First-principles data

When subsurface interstitial N under the Co/Si-terminated CoSi(100) surface (the most weakly bound atom of an adsorbed layer of 10.3 N atoms/nm² (8 per cell), with the others left on the surface, most stable site 2.15 to 4.3 Å deep) is calculated with r2SCAN+rVV10 on rescaled rev-vdW-DF2 geometries (remark: the same calculation in rev-vdW-DF2 missed its lab check on pure metals; the slab may have a lower magnetic state; a whole plane shifted sideways, so it may depend on the slab's size; metastable, as a structure with a displaced host atom lies over 1 eV lower; reference state: metastable, as a structure with another adatom moved lies over 1 eV lower), the energy relative to the N adatom is 2.11 eV. We ran PBE0-D3(BJ)//ωB97X-D3(BJ) on gaseous Te(NHMe)(NEtMe) (name: (ethylmethylamido)(methylamido)tellurium) (remark: not checked against measurements) and found that its ionization energy without geometry relaxation is 7.73 eV, its adiabatic electron affinity EA_ad is 0.43 eV and its anion vertical detachment energy is 1.63 eV. We ran HSE on a Ge vacancy near the interface of pseudomorphic Si on Si0.75Ge0.25(001) (7.5 Å into the Si0.75Ge0.25 from interface 1, at a site bonded to 2 Ge + 2 Si) (remark: one site in one model; includes a wider rearrangement of the stack; this method missed its lab check) and found that its thermodynamic transition level ε(0/-1) relative to the Si valence band maximum is 0.65 eV and its E_CBM(Si) − ε(0/-1) is 0.33 eV. When N on O's site in amorphous Ga-Zn oxide (Ga:Zn = 5:1) (mean over sites) is calculated with HISS (remark: a learned potential made the glass; not checked against measurements, and a related check on crystals missed), the (+/-) transition level below the conduction band is 2.02 eV and the (+/-) transition level above the valence band is 2.38 eV. We ran GGA-PBEsol on amorphous Ni48Al12C40 (melt-quenched) (remark: some light atoms bonded to each other; not fully relaxed; a learned potential made the glass) and found that its mass-to-volume ratio m/V is 6.08 g/cm³. We ran r²SCAN on a Ga atom (neighbours O at 1.82, 1.92, 1.95, 2.00 and 2.02 Å; nearest metal Ga at 2.78 Å; 6.78 Å from the defect) at an O vacancy holding one H (charge 0; as H on metal; the missing O was bonded to 2 In, 1 Ga and 1 Zn; nearest metals Ga at 1.8 Å, Zn at 2.0 Å, In at 2.3 Å, In at 3.6 Å and In at 3.7 Å) in melt-quenched amorphous InGaZnO4 (quench rate 270 K/ps) (remark: a learned potential made the glass; this form is never the stable one in HSE06) and found that its s-like net spin within the atom's PAW radius is 0.004 electrons, its p-electron spin moment of the atom within its PAW sphere is 0.004 electrons and its d spin density integrated over the atom's PAW sphere is 0.002 electrons. We ran r2SCAN+rVV10 on the reaction Cl* → Cl(g) (desorption of a radical) at a surface In atom on otherwise H-passivated InN(0001) slab with the 2×2 N-adatom structure (1.30 nm² simulation cell) and found that its Cl–In bond length before bond breaking is 2.43 Å. When a C atom (bonded to 3 F and C) of intact adsorbed CF3COOH on clean anatase-TiO2(101) slab (surface concentration Γ = 0.86 nm⁻²) is calculated with r2SCAN ΔSCF on r2SCAN+rVV10 geometries (remark: its lab check passed, but had no case like this), the C 1s core-level binding energy (CLBE, from the surface's pre-adsorption vacuum level, aligned to one measured peak) is 298.06 eV. When a Ga atom (bonded to 4 O; 3.65 Å from the defect) at an O vacancy holding two H (charge +2; as one H on metal and a hydroxyl; the missing O was bonded to 1 In, 1 Ga and 1 Zn; nearest metals Ga at 2.1 Å, Zn at 2.2 Å, In at 2.7 Å, Ga at 2.8 Å and Zn at 3.1 Å) in amorphous In-Ga-Zn oxide (In:Ga:Zn = 1:4:1) is calculated with r²SCAN (remark: such values missed their lab check; a learned potential made the glass), the ⁷¹Ga NMR quadrupolar coupling parameter C_Q is -11.1 MHz and the quadrupolar asymmetry is 0.78. When an O atom (of a hydroxyl; neighbours Ga at 1.92 Å (which has 6 O), Zn at 2.03 Å (5 O), In at 2.59 Å (6 O); H at 0.984 Å; 0.98 Å from the defect) at interstitial H (charge +1; as a hydroxyl; nearest metals Ga at 2.4 Å, Zn at 2.4 Å, Zn at 2.7 Å, In at 3.0 Å and In at 3.2 Å) in amorphous In-Ga-Zn-O (In:Ga:Zn = 3:1:1) (broadening width 1 eV, energies corrected to reproduce the experimental peak in ZnO) is calculated with r2SCAN with half a core hole (remark: not checked against measurements; a learned potential made the glass), the O K-edge XAS peak cross-section (1st of 2 peaks) is 1.01 Mb and the oxygen K-edge photoabsorption cross section at peak 2 of 2 is 1.21 Mb. We ran r2SCAN with HSE06 band edges on Ag on C's site in Si2CN4 (space group Aea2) (with chemical potentials relative to the elements of 0 eV for Ag and 0 eV for C) (remark: the host itself is unstable; the chemical potentials are unsure; not converged with the cell's size; an unsure finite-size correction; not checked against measurements) and found that its defect formation energy ΔHD,q (q = -3, EF = EV) is 15.96 eV. When a Si atom (in C6H16NSi; bonded to 2 H and N, and to N of the surface) of reacted SiH3(NiPr2) (split into C6H16NSi (on Ga and N) and H (on Ga)) on bare GaN(10-10) (coverage 1.01 per nm²) is calculated with r2SCAN ΔSCF on r2SCAN+rVV10 geometries (remark: its lab check passed, but had no case like this; other products may be lower), the Si 2p3/2 core-level binding energy (CLBE, from the surface's pre-adsorption vacuum level, aligned to one measured peak) is 106.30 eV. We ran CCSD(T)//ωB97X-D3(BJ) on the gas-phase dissociation GeMe3(SMe) → GeMe3 + SMe (remark: not checked against measurements) and found that its ΔE_diss(0 K) is 3.44 eV. When subsurface interstitial C under the Si/Ti-terminated Ti5Si3(0001) surface (2.1 C atoms/nm², most stable site up to 2.15 Å deep) is calculated with rev-vdW-DF2, the C local vibrational mode (LVM) frequency, lowest of three, host frozen is 514 cm-1, the frequency ν of the second stiffest of the three localized C modes with the host held fixed is 568 cm-1 and the vibrational wavenumber of C in the frozen host (highest of its three modes) is 571 cm-1. We ran HISS on interstitial H near the interface of SiO2 on the polar faces of GaN (1.6 Å into the amorphous SiO2 from interface 1, the Ga face, (0001), of GaN against SiO2, bonded to 1 O at charge +1, bonded to 1 Ga at charge -1, Fermi level at the VBM of GaN, against H2 molecules) (remark: one site in one model; not checked against measurements) and found that its formation energy (q = +1) is -3.01 eV and its formation energy (q = -1) is 2.79 eV. We ran RPBE on rescaled r2SCAN geometries on brittle cleavage on a (111) plane containing an interstitial carbon layer in Ir (space group No. 225) (C areal density 3.91 nm⁻², i.e. 1 per 4 in-plane primitive cells, uncharged cell, interlayer spacing 2.22 Å at the cut) (remark: not checked against measurements) and found that its E_seg per C atom (bulk → relaxed cleavage surface, negative values weaken cohesion) is -1.99 eV, its relative change in relaxed W_sep vs. the pure crystal is -29.4 % and its energy per unit cross-sectional area to cleave into two relaxed surfaces is 2.93 J m-2. When an O vacancy in the near-interface region of SiO2 on strained Si0.75Ge0.25(001) (matched to Si) (2.0 Å into the amorphous SiO2 from interface 1, total charge +1, reaction: among the atoms of Si-H-Si, a step that breaks Si-H and forms Si-Si and O-H) is calculated with HSE (remark: one path at one site in one model; a more direct path may be much lower; not checked against measurements), the Ea,fwd is 2.71 eV. When Cl adsorbed at 15.9 nm⁻² on Ru(0001) bearing a 0.25 ML (2×2) adlayer of hcp-site O (in-plane supercell area: 1.01 nm2) is calculated with r2SCAN+rVV10 (remark: a rebuilt layer, which a real surface needn't reach), the q_Ru from Bader analysis before modification, averaged over surface Ru that will bond to 1 added Cl is 0.17 e and the avg. Bader partial charge, surface Ru carrying 1 added Cl, after modification is 0.37 e. When one impact of a neutral 25 eV O atom on clean β-Si3N4 (0001) surface after reconstruction (perpendicular impact aimed 0.1 Å from the highest Si atom, trajectory 0.10 Å from an Si lying 0.6 Å below the top and 1.66 Å from an N at the top, slab temperature 0 K) is calculated with r²SCAN (remark: not checked against measurements; one trajectory, not a mean), the E(relaxed slab) + E(departed species at rest) − E(initial slab) − E(free projectile) is 3.57 eV. When Ga on Zr's site next to La on Zr's site in monoclinic ZrO2 (space group P21/c) (charge -1, spin 1/2, about C1 symmetry, nucleus: Zr with 7 O at 2.02 to 2.34 Å, 2.14 Å from the atom with the most spin) is calculated with DD-PBE0 on HSE06 geometries (remark: this charge is never the stable one; the isotropic part lacks core polarization), the b(⁹¹Zr) (axial hf coupling, A∥ = a + 2b) is -1.13 MHz. We ran HSE06 on r2SCAN geometries on a Zn atom (bonded to 4 O; 3.74 Å from the defect) at an O vacancy with one H 2.4 Å away (charge -1; as H on metal; the missing O was bonded to 1 Ga and 3 Zn; the metals nearest to the vacant site are Zn at 1.6 Å, Ga at 1.8 Å, Zn at 2.0 Å, Zn at 2.5 Å and Zn at 3.5 Å) in gallium zinc oxide (amorphous, 1 Ga per 2 Zn) (remark: such values missed their lab check; a learned potential made the glass; metals trap two of the electrons, and in HSE06 such forms are almost never as stable as charge +1) and found that its C_Q(⁶⁷Zn) is 24.8 MHz. We ran r²SCAN on lanthanum-doped monoclinic HfO2 (P21/c) with a dopant cation fraction of 12.5%, compensating oxygen vacancies at a site fraction of 3.12% and the dopants filling neighboring cation planes one by one along the polar phase's c direction (σ = 0, Hf28La4O62 supercell) (remark: not checked against measurements) and found that its ε∞ (mean) is 4.50. We ran r²SCAN on an O atom (of a hydroxyl; neighbours Ga at 1.87 Å (which has 5 O), In at 2.19 Å (6 O); H at 1.040 Å; 1.04 Å from the defect) at interstitial H (charge +1; as a hydroxyl; nearest metals Ga at 2.3 Å, Ga at 2.5 Å, In at 2.5 Å, Ga at 2.6 Å and Ga at 3.0 Å) in amorphous In-Ga oxide (In:Ga = 1:5) (remark: not checked against measurements; a learned potential made the glass; without the cell's charged background, about 0.2 eV higher per unit of positive charge; with the core hole its sign may differ) and found that its O 1s binding energy shift in the initial-state approximation, relative to the O mean in the pristine film is -0.09 eV and its ΔEB(O 1s, initial state) with respect to the same site in the defect-free cell is 0.19 eV. We ran RPBE//rev-vdW-DF2 on the reaction Hf(cyclo[C(CH2)CHCHCHCH])* → Hf* + cyclo[C(CH2)CHCHCHCH]* on Hf/N-terminated HfN(100) (remark: this method puts whole depositions too far uphill) and found that its reaction energy with each species adsorbed separately is 1.60 eV.